Computed values

formula; space group; method; enthalpy of formation [eV atom⁻¹]
orthorhombic Al2Sr3N4; Pnna, #52; r2SCAN+rVV10; -1.27